Computed values

Ti9Sn2B2S6 [P-6m2]
functional: PBE
E_f: -1.16 eV/atom

β-sulfuric anhydride
functional: r2SCAN
theoretical min. direct gap: 6.28 eV

lithium lanthanum magnesium antimonide LiLaMgSb2 [P3m1, No. 156], start: HSE06
functional: G₀W₀@HSE06
lowest direct QP gap from one-shot GW starting from HSE06: 1.84 eV
E_g^dir − E_g (HSE06+G0W0): 0.72 eV

cesium strontium iodide Cs2Sr4I9 [P-1, No. 2]
functional: r2SCAN+rVV10
calculated density: 4.47 g/cm^3
energy relative to the most stable decomposition products: 41 meV atom⁻¹
atomization energy per atom: 3.30 eV/atom

yttrium palladium silicide Y3Pd4Si4 [Immm, No. 71], compare: mixture
functional: LDA
volume in the local-density approximation: 16.93 Å^3/atom
energy of formation ΔE_f (DFT-LDA): -1.043 eV/atom

rubidium potassium platinum carbide RbK3Pt2C4 [P-3m1, No. 164]
functional: HSE06
theoretical min. direct gap: 1.61 eV

thallium platinum oxide TlPt2O4 [P-1, No. 2]
functional: r2SCAN
E_f: -0.69 eV/atom

Sc2Fe2SiP [Pmc21]
functional: r2SCAN
net spin moment: 0.74 μ_B/atom